First-principles data

Within DFT-r2SCAN, monoclinic ZrTaRu2Si2 (Pm) is found to have a stiffness coefficient c11 of 373 GPa, a stiffness coefficient c12 of 191 GPa, a stiffness coefficient c13 of 147 GPa, a stiffness coefficient c22 of 302 GPa, a stiffness coefficient c23 of 175 GPa and a stiffness coefficient c33 of 380 GPa.
rhombohedral TlPr(SeO4)2 (R-3) was studied in DFT-HSE06 (remark: 4f levels left out), where its calculated band gap equals 5.7 eV.
trigonal Mo2PtC (P-3m1) was studied in DFT-r2SCAN, where its unscreened free-carrier plasma energy ħω_p equals 6.09 eV, its minimum Drude plasma frequency over polarization directions equals 4.38 eV, its energy of the lowest plasmon mode equals 18.14 eV, its Q_LSP (−ε′/ε″) at 633 nm equals 0.40, its solar absorptance of an opaque sample equals 36 % and its daylight transmission at 10 nm thickness equals 23 %.
tetragonal Zr2Ni2InBi (I-42d) was studied in DFT-r2SCAN, where its Pugh's ductility index (B/G) equals 1.72, its v_l equals 4.95 km s⁻¹, its v_t equals 2.83 km s⁻¹, its average speed of sound equals 3.15 km s⁻¹, its T_Debye equals 347 K and its κ_min equals 0.81 W/(m·K).
Within DFT-r2SCAN, rhombohedral silver chromium disulfide (AgCrS2) (R-3m) is found to have a shear modulus of elasticity of 21.5 GPa, a modulus of elasticity of 59.1 GPa, a Poisson's ratio (μ) of 0.37, a calculated density of 4.75 g/cm3, a bulk modulus (K) of 70.7 GPa and a universal anisotropy index A^U of 11.
Within r²SCAN shifted to the HSE06 gap, monoclinic BaCdB2O5 (C2) is found to have a n (λ = 589 nm, E at 18° to c) of 1.69, a refractive index at 589 nm for light polarized at 15° to a of 1.75 and a b-axis refractive index at 589 nm of 1.75.
Y2ScSi2 (P4/mbm) was studied in DFT-r2SCAN, where its mean atomic volume equals 22 A^3/atom.
Within r²SCAN+rVV10 shifted to the HSE06 gap, monoclinic NaMgSbS3 (P2_1/m) is found to have a refractive index at 589 nm for light polarized at 30° to a of 3.16, a b-axis refractive index at 589 nm of 3.35 and a n (λ = 589 nm, E at 31° to c) of 3.47.
CoRuIr (Imm2) was studied in DFT-r2SCAN, where its ε_2 at 0.5 eV excluding the intraband (Drude) term equals 102, its ε_2 at 0.75 eV excluding the intraband (Drude) term equals 88, its ε_2 at 1 eV excluding the intraband (Drude) term equals 70, its ε_2 at 1.25 eV excluding the intraband (Drude) term equals 59, its ε_2 at 1.5 eV excluding the intraband (Drude) term equals 53 and its ε_2 at 2 eV excluding the intraband (Drude) term equals 45.
Within r²SCAN+rVV10, La3Te2S (P-3m1) is found to have a ⟨q_Bader⟩(La) of 1.50 e, a ⟨q_Bader⟩(Te) of -1.44 e and a ⟨q_Bader⟩(S) of -1.62 e.
Ti2ZnN (Cmcm) was studied in DFT-r2SCAN, where its magnitude of the N quadrupole coupling constant equals 0.174 MHz and its max. NQR freq. (N) equals 0.152 MHz.
Within r²SCAN shifted to the HSE06 gap, tetragonal Na2CaCeF8 (I-4m2) is found to have a static index of refraction (electronic only) of 1.54, an ε_∞ of 2.36, a RI at 589 nm of 1.56, a long-wavelength birefringence of 0.009, a 589 nm birefringence of 0.010 and a V-number of 34.
monoclinic SrMg2Ga2N4 (Cm) was studied in r²SCAN shifted to the HSE06 gap, where its direct absorption edge (α = 1 μm⁻¹) equals 3.03 eV, its calculated absorption onset relative to the band gap equals 0.04 eV, its direct absorption edge (α = 10 μm⁻¹) equals 3.92 eV, its coefficient of direct absorption for 589 nm light equals 0.00 per μm and its photovoltaic efficiency limit of a 0.5 μm film from direct optical transitions equals 4.2 %.
orthorhombic Ac2PuH8 (Immm) was studied in DFT-r2SCAN, where its electron effective mass along [100] equals 3.1 m0, its electron effective mass along [010] equals 3.5 m0 and its m_e*[001] equals 4.5 m0.
monoclinic ordered Rb0.5Na0.5PuCl4 (P2/m) was studied in r²SCAN+rVV10, where its electron effective mass along [010] equals 31 m0.
LaRhAl4Si2 (P4/mmm) was studied in DFT-r2SCAN, where its ⟨q_Bader⟩(La) equals 1.42 e, its ⟨q_Bader⟩(Rh) equals -4.41 e, its ⟨q_Bader⟩(Al) equals 1.72 e and its ⟨q_Bader⟩(Si) equals -1.94 e.
trigonal barium cuprate (BaCuO2) (P3_121) was studied in DFT-HSE06, where its max. abs. magnetic moment per Cu atom (within atomic spheres) equals 0.68 Bohr magnetons and its max. abs. magnetic moment per O atom (within atomic spheres) equals 0.13 Bohr magnetons.
monoclinic La4BiSbTe2 (P2/m) was studied in r²SCAN+rVV10, where its ⟨q_Bader⟩(La) equals 1.54 e, its ⟨q_Bader⟩(Bi) equals -1.62 e, its ⟨q_Bader⟩(Sb) equals -1.72 e and its ⟨q_Bader⟩(Te) equals -1.42 e.
Within DFT-r2SCAN, tetragonal WNi2Cu (P4/mmm) is found to have an orbital-resolved DOS at E_F for W 5d (eV⁻¹ per W atom) of 0.63, an orbital-resolved DOS at E_F for Ni 3d (eV⁻¹ per Ni atom) of 0.55 and an orbital-resolved DOS at E_F for Cu 3d (eV⁻¹ per Cu atom) of 0.10.
orthorhombic YScNi10 (Pmmm) was studied in DFT-r2SCAN, where its yttrium 4d occupation number per atom equals 2.3, its occupied Y 4d band center relative to the Fermi level equals -2.84 eV, its scandium 3d occupation number per atom equals 1.8, its occupied Sc 3d band center relative to the Fermi level equals -2.50 eV, its nickel 3d occupation number per atom equals 8.8 and its occupied Ni 3d band center relative to the Fermi level equals -2.04 eV.
monoclinic Sc3SiSe (P2_1/m) was studied in DFT-r2SCAN, where its stiffness coefficient c46 equals -5.5 GPa.
Mn2Co4Zn3 (P-3m1) was studied in DFT-r2SCAN, where its reflectance at 450 nm equals 52 %, its reflectance at 550 nm equals 48 %, its reflectance at 633 nm equals 48 % and its reflectance at 650 nm equals 48 %.
Mn2Ti3W(PO4)6 (R3) was studied in r²SCAN+U, where its shear modulus of elasticity equals 54.8 GPa, its modulus of elasticity equals 144 GPa, its Poisson's ratio (μ) equals 0.31, its calculated density equals 3.68 g/cm3, its bulk modulus (K) equals 128 GPa and its universal anisotropy index A^U equals 0.10.
Within r²SCAN shifted to the HSE06 gap, monoclinic HgGe(PO4)2 (C2/m) is found to have a direct absorption edge (α = 1 μm⁻¹) of 5.82 eV, a calculated absorption onset relative to the band gap of 1.37 eV, a direct absorption edge (α = 10 μm⁻¹) of 6.49 eV, a coefficient of direct absorption for 589 nm light of 0.00 per μm and a photovoltaic efficiency limit of a 0.5 μm film from direct optical transitions of 0.0 %.
hexagonal SrYPt2As2 (P6_3/mmc) was studied in DFT-r2SCAN, where its ΔH_f equals -1.3 eV/atom.
tetragonal ordered SrMg0.5Zn0.5 (P4/mmm) was studied in DFT-r2SCAN, where its orbital-resolved DOS at E_F for Sr 4d (eV⁻¹ per Sr atom) equals 0.91 and its orbital-resolved DOS at E_F for Zn 3d (eV⁻¹ per Zn atom) equals 0.006.
Within DFT-r2SCAN, trigonal Ti4Fe3Co2 (P-3m1) is found to have a mean atoms-in-molecules (AIM) basin volume for Ti of 10.1 Å3, a mean atoms-in-molecules (AIM) basin volume for Fe of 15.6 Å3 and a mean atoms-in-molecules (AIM) basin volume for Co of 16.2 Å3.
Within DFT-r2SCAN, trigonal La2Ag6In (P-3m1) is found to have a lanthanum 5d occupation number per atom of 2.2, an occupied La 5d band center relative to the Fermi level of -2.12 eV, a lanthanum 4f occupation number per atom of 0.1, an occupied La 4f band center relative to the Fermi level of -1.90 eV, a silver 4d occupation number per atom of 9.8 and an occupied Ag 4d band center relative to the Fermi level of -4.96 eV.
monoclinic C4H7N3O4S (P2_1/c) was studied in r²SCAN+rVV10, where its nitrogen 2p occupation number per atom equals 3.7, its centre of gravity of the occupied N 2p states with respect to the top of the valence band equals -5.14 eV, its sulfur 3p occupation number per atom equals 1.3 and its centre of gravity of the occupied S 3p states with respect to the top of the valence band equals -6.41 eV.
rhombohedral NiPt3O8 (R-3m) was studied in r²SCAN+rVV10 shifted to the HSE06 gap, where its calculated absorption onset relative to the band gap equals 0.08 eV, its direct absorption edge (α = 10 μm⁻¹) equals 2.30 eV, its coefficient of direct absorption for 589 nm light equals 2.5 per μm and its photovoltaic efficiency limit of a 0.5 μm film from direct optical transitions equals 22.5 %.
cubic Cu2HfIn (Fm-3m) was studied in DFT-r2SCAN, where its ΔH_f equals -0.2 eV/atom.
tetragonal Nb5Au4Si4 (I4/m) was studied in DFT-r2SCAN, where its real part ε_1 of the complex permittivity for 633 nm light equals 3.8 and its Im(ε) at 633 nm equals 20.